Calculated properties

| Compound | Case | Method | Remark | Lowest single-hop barrier, charge +2, vacancy moving [eV] |
|---|---|---|---|---|
| O vacancy in a-InGaZnO4 (quench rate 270 K/ps) | site-averaged (3 sites), O site coordinated by 2 In + 1 Ga | HSE | a learned potential made the glass; not checked against measurements | 0.82 |